KCuC2 [P4/mmm, #123] | GGA-PBEsol | lowest optical phonon at the zone centre (negative if imaginary) 63.27 cm⁻¹
Mg2Y2HgAu3 [I4mm, #107] | HSE06 | formation energy -0.7 eV/atom